Computed values

Task: estimate the r²SCAN, of the electrons alone, at long wavelengths result for AlCdAsSe (Pca2₁, #29).
Answer: birefringence 0.020 and refractive index 2.696